PET-OMat-S (machine-learned potential) run on CsRbPdH2 (R3m) finished: lowest optical phonon at the zone centre (negative if imaginary) = 51.76 cm⁻¹
r2SCAN meta-GGA run on Ti3HfAl2C2 (P3m1) (remark: without LO-TO splitting) finished: top optical phonon = 638 cm⁻¹